Simulation summary

When KLi2O3H3 [P2_1/m] is calculated with DFT-HSE06, the calculated minimum vertical gap between the valence and conduction bands is 6.62 eV.